Simulation summary

Pb2OFBr in No. 67 | MS1 | E_form: -1.48 eV/atom
ZrPt3B in No. 221 | RPA@r2SCAN | E_form: -0.44 eV/atom